{"formula": "CrFe4Rh", "sg": "F-43m", "case": "neutral chromium on the iron site, 24-atom cell", "xc": "DFT (r2SCAN)", "remark": "doubtful", "mean outward shift of the defect site's first shell of neighbours [Å]": 0.003, "largest shift of a host atom [Å]": 0.035}
{"formula": "Sc8AgGa2", "sg": "C2/m", "case": "neutral gallium-site vacancy, 33-atom cell", "xc": "DFT (PBEsol)", "mean outward shift of the defect site's first shell of neighbours [Å]": -0.122, "largest shift of a host atom [Å]": 0.929}